Relaxed structures from a DFT study of interstitial Ni at the Ga core of the 30° Shockley partial in GaP (F-43m)

They can include metastable forms and reference structures, such as a clean host or a free molecule. Learned potentials proposed many of the starting structures, and made any amorphous part.

The defect in the dipole's cell (Ga288NiP288, charge +1, net moment 1 μB), relaxed in r2SCAN:
577
Lattice="20.6184 -18.908 0.9328 19.5518 18.908 -0.8187 0 0 15.4207" pbc="T T T"
P 12.016 9.041 -0.334
Ga 27.62 9.834 -0.264
P 16.534 5.897 -0.166
Ga 25.441 6.677 -0.183
P 18.739 9.035 -0.151
P 25.411 9.033 -0.191
Ga 14.26 9.82 -0.217
P 14.285 12.188 -0.196
Ga 16.599 3.541 -0.099
Ga 23.29 3.532 -0.072
P 23.225 5.89 -0.131
Ga 18.765 6.676 -0.134
Ga 20.966 9.818 -0.144
P 20.968 12.177 -0.115
Ga 16.527 12.97 -0.124
Ga 23.188 12.962 -0.141
P 23.211 15.321 -0.071
P 21.075 2.744 -0.05
P 16.589 15.333 -0.043
Ga 18.832 16.134 -0.019
P 12.473 -0.44 0.148
P 18.974 -0.396 0.078
Ga 14.628 0.398 0.062
Ga 21.19 0.387 0.067
P 16.889 -3.538 0.212
Ga 19.106 -2.753 0.184
Ga 12.494 -2.806 0.283
Ga 25.833 -2.754 0.251
P 28.168 -6.677 0.4
P 30.432 -3.465 0.427
Ga 10.316 -6.054 0.456
Ga 30.409 -5.855 0.497
P 10.347 -3.741 0.461
P 8.07 -6.734 0.578
Ga 5.863 -2.786 0.691
Ga 32.707 -2.733 0.792
P 5.906 -0.41 0.825
Ga 3.758 0.426 0.929
Ga 30.867 0.695 0.916
P 32.936 -0.378 1.12
P 39.635 -0.405 1.063
Ga 37.432 0.399 1.117
P 4.06 2.773 1.156
Ga 6.331 3.542 1.223
P 6.386 5.903 1.325
Ga 33.202 3.644 1.424
P 33.214 5.981 1.468
Ga 8.64 6.657 1.508
P 9.214 -0.6 1.62
P 10.987 2.697 1.632
Ga 28.753 6.746 1.639
P 28.744 9.088 1.65
Ga 10.895 9.848 1.57
P 31.007 2.925 1.666
Ga 13.215 3.529 1.742
P 13.163 5.891 1.667
P 26.561 5.903 1.737
Ga 15.401 6.677 1.747
P 15.386 9.039 1.723
Ga 24.299 9.815 1.744
Ga 26.619 3.54 1.784
P 19.885 5.89 1.802
Ga 22.107 6.674 1.793
P 22.079 9.032 1.78
Ga 17.622 9.82 1.774
P 17.637 12.182 1.803
P 24.294 12.172 1.769
Ga 19.868 12.969 1.823
P 17.726 2.748 1.852
P 24.412 2.746 1.861
Ga 19.949 3.532 1.863
P 19.919 15.331 1.899
Ga 22.146 16.131 1.884
P 15.653 -0.398 2.042
P 22.334 -0.403 1.999
P 29.041 -0.382 2.018
Ga 11.306 0.374 2.001
Ga 17.863 0.394 2.003
Ga 24.545 0.389 1.972
P 18.017 -16.139 2.116
Ga 20.242 -15.34 2.087
P 20.239 -3.54 2.119
Ga 15.78 -2.756 2.141
Ga 22.462 -2.76 2.126
P 20.299 -12.98 2.165
Ga 15.879 -12.163 2.216
Ga 22.531 -12.195 2.178
P 15.875 -9.812 2.246
P 22.553 -9.832 2.208
Ga 18.096 -9.035 2.206
P 18.071 -6.678 2.193
P 24.783 -6.688 2.231
Ga 20.295 -5.898 2.181
P 13.574 -3.557 2.228
P 26.989 -3.533 2.217
Ga 24.789 -9.052 2.254
Ga 13.614 -5.916 2.268
Ga 27.02 -5.899 2.301
Ga 9.19 -2.887 2.312
Ga 29.225 -2.715 2.288
P 29.28 -9.87 2.402
Ga 11.421 -9.066 2.376
P 11.406 -6.719 2.404
P 31.532 -6.678 2.458
Ga 6.956 -5.955 2.516
P 6.974 -3.605 2.565
Ga 7.214 0.392 2.633
Ga 33.782 -5.916 2.651
P 33.83 -3.544 2.724
Ga 36.093 -2.769 2.819
P 2.732 -0.407 2.861
Ga 0.536 0.405 2.913
P 36.266 -0.4 3.013
Ga 34.07 0.44 3.054
P 7.501 2.71 3.138
P 34.257 2.794 3.321
Ga 32.099 6.727 3.421
Ga 9.781 3.443 3.485
P 9.776 5.833 3.468
P 12.017 9.038 3.523
Ga 29.869 3.658 3.571
P 29.868 5.993 3.554
Ga 12.015 6.658 3.571
Ga 14.257 9.826 3.637
Ga 27.627 9.849 3.587
P 14.352 2.742 3.711
P 27.715 2.772 3.732
P 16.529 5.889 3.69
P 23.227 5.894 3.721
Ga 18.761 6.673 3.722
Ga 25.441 6.687 3.666
P 18.741 9.034 3.703
P 25.416 9.044 3.661
Ga 20.969 9.819 3.71
P 14.277 12.197 3.658
P 20.98 12.182 3.738
Ga 16.52 12.972 3.729
Ga 23.204 12.971 3.713
P 21.075 2.745 3.8
Ga 16.589 3.53 3.759
Ga 23.286 3.536 3.776
P 16.573 15.337 3.809
P 23.257 15.336 3.78
Ga 18.814 16.132 3.836
P 19.004 -0.401 3.923
P 25.655 -0.4 3.931
Ga 14.476 0.392 3.94
Ga 21.208 0.389 3.908
Ga 27.852 0.415 3.863
P 21.336 -16.137 4.009
Ga 23.575 -15.339 4.024
Ga 19.116 -2.758 4.037
P 12.232 -0.416 4.045
Ga 16.927 -15.333 4.061
P 16.966 -12.972 4.131
P 23.642 -12.98 4.109
Ga 19.191 -12.187 4.101
P 19.203 -9.826 4.132
Ga 21.432 -9.044 4.133
P 21.416 -6.684 4.117
Ga 16.955 -5.903 4.123
Ga 23.648 -5.906 4.144
P 16.903 -3.546 4.065
P 23.598 -3.544 4.076
Ga 12.441 -2.769 4.143
Ga 25.829 -2.757 4.108
Ga 25.885 -12.203 4.175
P 25.915 -9.836 4.196
Ga 14.761 -9.046 4.186
P 14.739 -6.693 4.18
P 12.546 -9.841 4.27
Ga 28.158 -9.057 4.304
P 28.167 -6.678 4.257
Ga 10.261 -5.896 4.319
P 10.222 -3.506 4.331
P 30.428 -3.48 4.276
P 8.06 -6.709 4.433
Ga 30.41 -5.869 4.356
Ga 5.936 -2.787 4.539
P 6.187 -0.42 4.635
Ga 32.696 -2.766 4.653
Ga 3.942 0.398 4.75
P 39.563 -0.405 4.918
P 32.949 -0.396 4.979
Ga 37.363 0.407 4.97
P 4.092 2.76 5.001
Ga 6.35 3.531 5.063
P 6.395 5.897 5.169
Ga 33.215 3.633 5.282
P 33.205 5.971 5.336
Ga 30.961 0.639 5.407
Ga 8.645 6.657 5.357
Ga 10.896 9.848 5.426
P 10.946 2.672 5.512
P 30.991 2.917 5.491
P 13.152 5.873 5.527
Ga 28.749 6.745 5.492
P 28.741 9.086 5.498
Ga 13.196 3.505 5.607
Ga 26.586 3.561 5.645
P 26.551 5.916 5.592
Ga 15.394 6.667 5.601
Ga 22.107 6.673 5.647
P 15.383 9.033 5.573
P 22.077 9.03 5.635
Ga 17.62 9.816 5.626
Ga 24.296 9.811 5.599
P 24.289 12.166 5.63
P 17.73 2.748 5.703
P 24.392 2.749 5.714
Ga 19.951 3.532 5.715
P 19.885 5.89 5.656
P 17.638 12.18 5.651
Ga 19.87 12.969 5.671
P 19.924 15.332 5.74
Ga 22.152 16.137 5.722
P 15.672 -0.404 5.839
P 28.976 -0.396 5.844
Ga 17.875 0.393 5.823
Ga 24.507 0.391 5.829
Ga 20.232 -15.338 5.945
P 22.306 -0.406 5.856
P 18.003 -16.137 5.975
P 20.293 -12.978 6.021
Ga 22.526 -12.189 6.035
Ga 20.291 -5.902 6.039
P 13.576 -3.564 6.05
P 20.233 -3.544 5.979
Ga 15.781 -2.761 5.98
Ga 22.455 -2.762 5.983
Ga 15.875 -12.171 6.076
P 15.87 -9.818 6.108
P 22.551 -9.828 6.064
Ga 24.788 -9.051 6.112
Ga 18.092 -9.039 6.065
P 18.067 -6.682 6.054
P 24.783 -6.686 6.088
Ga 13.618 -5.921 6.107
P 26.987 -3.532 6.077
Ga 29.235 -2.753 6.148
Ga 11.178 0.365 6.051
Ga 11.418 -9.072 6.197
P 11.408 -6.725 6.194
Ga 27.021 -5.902 6.161
P 29.282 -9.87 6.255
P 31.532 -6.679 6.318
Ga 6.949 -5.964 6.384
Ga 9.159 -2.885 6.381
Ga 33.779 -5.911 6.512
P 6.95 -3.619 6.459
P 33.82 -3.538 6.597
P 2.76 -0.399 6.645
Ga 36.086 -2.77 6.678
Ga 0.555 0.406 6.71
Ga 7.086 0.41 6.686
P 36.241 -0.4 6.886
Ga 34.041 0.438 6.999
P 7.464 2.738 7.015
P 9.158 -0.594 7.067
P 34.241 2.794 7.194
P 9.768 5.845 7.325
Ga 32.089 6.742 7.287
Ga 9.759 3.463 7.354
Ga 29.852 3.645 7.445
P 29.864 5.986 7.4
Ga 12.012 6.66 7.426
P 12.018 9.037 7.377
Ga 27.618 9.836 7.44
P 16.535 5.896 7.544
Ga 25.433 6.682 7.529
P 25.409 9.036 7.518
Ga 14.261 9.821 7.489
P 14.286 12.19 7.507
P 14.376 2.742 7.565
P 27.69 2.782 7.573
Ga 16.6 3.54 7.611
Ga 23.28 3.534 7.639
P 23.22 5.891 7.578
Ga 18.765 6.675 7.576
P 18.74 9.035 7.558
Ga 20.966 9.817 7.566
P 20.968 12.177 7.594
Ga 16.529 12.969 7.58
Ga 23.188 12.961 7.568
P 23.212 15.321 7.637
Ga 27.803 0.433 7.716
P 21.068 2.743 7.658
P 16.591 15.332 7.654
Ga 18.834 16.134 7.684
P 18.966 -0.399 7.784
P 25.623 -0.402 7.765
Ga 14.629 0.397 7.773
Ga 21.179 0.386 7.768
P 21.344 -16.138 7.852
Ga 16.916 -15.336 7.922
Ga 23.584 -15.342 7.865
P 16.886 -3.541 7.922
P 23.592 -3.547 7.93
Ga 19.103 -2.756 7.893
P 12.473 -0.441 7.859
P 16.963 -12.975 7.99
P 23.645 -12.982 7.955
Ga 19.188 -12.19 7.959
Ga 25.89 -12.212 8.024
P 19.203 -9.83 7.988
P 25.917 -9.843 8.049
Ga 14.75 -9.041 8.044
Ga 21.431 -9.047 7.989
P 14.724 -6.685 8.038
P 21.415 -6.687 7.973
Ga 16.944 -5.9 7.979
Ga 23.646 -5.908 8
Ga 12.495 -2.806 7.994
Ga 25.82 -2.757 7.968
P 12.526 -9.814 8.127
P 28.167 -6.68 8.115
P 30.429 -3.472 8.142
Ga 28.159 -9.06 8.159
Ga 10.316 -6.055 8.166
Ga 30.409 -5.862 8.213
P 10.347 -3.741 8.172
P 8.069 -6.732 8.285
Ga 5.863 -2.786 8.4
Ga 32.697 -2.709 8.528
P 5.907 -0.41 8.532
Ga 3.759 0.426 8.633
P 39.633 -0.404 8.751
Ga 37.431 0.402 8.798
P 32.86 -0.351 8.894
P 4.061 2.773 8.866
Ga 6.332 3.541 8.933
P 6.386 5.903 9.035
Ga 33.168 3.619 9.156
P 33.202 5.962 9.19
Ga 8.641 6.656 9.219
P 9.214 -0.599 9.331
P 10.988 2.697 9.343
P 30.951 2.909 9.338
Ga 28.746 6.753 9.339
Ga 10.897 9.846 9.28
P 13.164 5.89 9.379
P 26.553 5.912 9.449
P 15.387 9.039 9.43
P 28.739 9.093 9.351
Ga 13.216 3.529 9.453
Ga 26.599 3.553 9.522
P 19.884 5.89 9.513
Ga 15.402 6.676 9.456
Ga 22.106 6.674 9.506
P 22.078 9.032 9.491
Ga 17.623 9.82 9.483
Ga 24.298 9.817 9.455
P 17.637 12.182 9.51
P 24.293 12.173 9.48
Ga 19.868 12.97 9.531
P 28.884 -0.396 9.625
P 17.727 2.748 9.563
P 24.398 2.749 9.572
Ga 19.95 3.532 9.577
P 19.918 15.332 9.604
Ga 22.145 16.132 9.591
P 22.305 -0.406 9.704
Ga 11.306 0.374 9.712
Ga 17.865 0.393 9.715
Ga 24.504 0.391 9.681
P 18.016 -16.14 9.822
Ga 20.241 -15.341 9.794
P 20.231 -3.544 9.829
Ga 22.453 -2.763 9.837
P 15.654 -0.398 9.754
P 20.298 -12.981 9.875
Ga 15.868 -12.174 9.933
Ga 22.53 -12.197 9.888
P 22.55 -9.835 9.919
Ga 18.09 -9.04 9.918
P 18.067 -6.683 9.904
P 24.778 -6.692 9.943
Ga 20.29 -5.902 9.892
P 13.575 -3.558 9.939
P 26.972 -3.542 9.932
Ga 15.78 -2.756 9.852
Ga 30.934 0.643 9.909
P 15.869 -9.82 9.958
Ga 24.787 -9.056 9.965
Ga 13.614 -5.916 9.979
Ga 27.014 -5.906 10.016
Ga 9.19 -2.886 10.022
Ga 29.202 -2.723 9.989
P 29.281 -9.871 10.113
Ga 11.418 -9.067 10.089
P 11.405 -6.719 10.114
P 31.538 -6.682 10.168
Ga 6.954 -5.954 10.225
P 6.973 -3.603 10.275
Ga 7.212 0.392 10.343
Ga 33.788 -5.92 10.358
P 33.844 -3.555 10.43
Ga 36.109 -2.78 10.524
P 2.734 -0.407 10.563
Ga 0.539 0.406 10.61
P 36.35 -0.419 10.709
Ga 34.166 0.369 10.787
P 7.5 2.709 10.849
P 34.259 2.755 11.027
Ga 32.097 6.727 11.14
Ga 9.781 3.443 11.195
P 9.775 5.832 11.178
P 12.017 9.037 11.234
Ga 29.871 3.71 11.278
P 29.855 6.031 11.255
Ga 12.014 6.658 11.281
Ga 14.259 9.821 11.346
Ga 27.626 9.852 11.294
P 14.353 2.742 11.423
P 27.724 2.759 11.432
P 16.529 5.89 11.401
P 23.228 5.894 11.433
Ga 18.762 6.674 11.434
Ga 25.441 6.689 11.383
P 18.74 9.035 11.414
P 25.415 9.046 11.373
Ga 20.968 9.821 11.422
P 14.281 12.189 11.365
P 20.978 12.184 11.449
Ga 16.524 12.966 11.44
Ga 23.203 12.973 11.424
Ga 27.778 0.378 11.549
P 21.078 2.746 11.515
Ga 16.59 3.53 11.471
Ga 23.291 3.536 11.498
P 16.581 15.328 11.519
P 23.254 15.337 11.491
Ga 18.819 16.13 11.545
P 19.005 -0.4 11.638
P 25.592 -0.409 11.633
Ga 21.209 0.389 11.628
P 21.336 -16.136 11.715
Ga 23.575 -15.339 11.732
Ga 19.116 -2.757 11.749
Ga 14.478 0.393 11.651
Ga 16.913 -15.341 11.765
P 16.965 -12.979 11.841
P 23.642 -12.98 11.819
Ga 19.188 -12.191 11.811
P 19.201 -9.83 11.842
Ga 21.429 -9.048 11.843
P 21.411 -6.688 11.827
Ga 16.955 -5.903 11.834
P 23.586 -3.552 11.787
P 16.903 -3.546 11.776
Ga 25.814 -2.761 11.824
P 12.234 -0.415 11.756
Ga 25.885 -12.202 11.885
P 25.916 -9.835 11.906
Ga 14.761 -9.045 11.898
P 14.74 -6.692 11.89
Ga 23.642 -5.911 11.855
Ga 12.442 -2.768 11.853
P 12.548 -9.84 11.982
Ga 28.161 -9.053 12.013
P 28.173 -6.674 11.967
Ga 10.26 -5.894 12.029
P 10.222 -3.504 12.041
P 30.445 -3.459 11.976
P 8.059 -6.706 12.141
Ga 30.416 -5.848 12.056
Ga 5.934 -2.788 12.25
P 6.182 -0.42 12.345
Ga 32.743 -2.749 12.364
Ga 31.064 0.583 12.374
Ga 3.935 0.398 12.46
P 39.597 -0.409 12.625
P 33.115 -0.43 12.731
Ga 37.408 0.404 12.677
P 4.09 2.76 12.712
Ga 6.348 3.53 12.774
P 6.395 5.897 12.879
Ga 33.214 3.597 12.996
P 33.212 5.951 13.042
Ga 8.645 6.658 13.067
Ga 10.895 9.853 13.134
P 10.945 2.673 13.222
P 30.997 2.925 13.157
P 13.152 5.874 13.238
Ga 28.74 6.763 13.194
P 28.739 9.1 13.208
Ga 13.195 3.505 13.317
P 26.555 5.909 13.303
Ga 15.394 6.668 13.312
P 15.383 9.033 13.286
P 22.078 9.03 13.346
Ga 17.62 9.817 13.339
Ga 24.297 9.812 13.311
P 24.288 12.167 13.341
P 29.015 -0.422 13.424
P 17.732 2.749 13.415
P 24.413 2.752 13.431
Ga 19.953 3.532 13.43
Ga 26.622 3.546 13.361
P 19.887 5.89 13.368
Ga 22.109 6.673 13.36
P 17.637 12.18 13.366
Ga 19.869 12.97 13.384
Ga 22.15 16.137 13.435
Ga 17.878 0.394 13.538
P 19.922 15.333 13.455
P 15.674 -0.403 13.551
P 22.314 -0.403 13.578
Ga 24.517 0.395 13.556
P 18.005 -16.137 13.678
Ga 20.231 -15.338 13.652
P 20.295 -12.978 13.73
Ga 22.526 -12.189 13.745
P 20.234 -3.542 13.691
Ga 15.782 -2.759 13.691
Ga 22.457 -2.761 13.697
Ga 15.872 -12.173 13.784
P 15.872 -9.819 13.817
P 22.551 -9.829 13.774
Ga 24.788 -9.051 13.821
Ga 18.093 -9.039 13.775
P 18.068 -6.681 13.765
P 24.782 -6.688 13.797
Ga 13.619 -5.918 13.818
Ga 20.292 -5.901 13.75
P 13.578 -3.561 13.76
P 26.992 -3.533 13.779
Ga 29.24 -2.735 13.847
Ga 11.177 0.365 13.761
Ga 11.42 -9.066 13.906
P 11.408 -6.721 13.904
Ga 27.019 -5.898 13.865
P 29.282 -9.869 13.965
P 31.533 -6.673 14.022
Ga 6.949 -5.967 14.096
Ga 9.158 -2.884 14.091
Ga 33.786 -5.925 14.222
P 6.949 -3.62 14.17
P 33.841 -3.563 14.303
Ni 29.866 1.376 14.285
Ga 36.102 -2.777 14.39
P 2.76 -0.399 14.362
Ga 0.555 0.406 14.433
Ga 7.082 0.41 14.397
P 36.33 -0.415 14.6
Ga 34.147 0.399 14.689
P 7.462 2.738 14.726
P 9.156 -0.593 14.776
P 34.261 2.769 14.901
P 9.767 5.845 15.035
Ga 32.103 6.753 14.98
Ga 9.758 3.463 15.064
P 29.868 6.033 15.103
Ga 12.011 6.662 15.136
Ga 29.911 3.717 15.191
P 14.375 2.742 15.275
P 27.748 2.76 15.28
P 25.671 -0.397 15.48
Ga 27.9 0.352 15.461
P 21.341 -16.137 15.564
Ga 16.919 -15.337 15.629
Ga 23.582 -15.342 15.577
P 23.602 -3.544 15.64
P 16.968 -12.975 15.697
P 23.645 -12.982 15.666
Ga 19.191 -12.189 15.667
Ga 25.89 -12.211 15.734
P 19.206 -9.828 15.697
Ga 21.433 -9.045 15.699
P 14.728 -6.68 15.747
P 21.419 -6.685 15.683
Ga 16.947 -5.896 15.69
Ga 23.65 -5.904 15.709
P 12.533 -9.805 15.834
P 25.917 -9.841 15.759
Ga 14.755 -9.034 15.752
Ga 28.16 -9.057 15.867
